Simulation summary

We ran r2SCAN on HfNiGe$_{2}$Si$_{2}$ [F222, #22] and found that its density of states within about 0.2 eV of the Fermi energy is 0.537 states/eV per atom.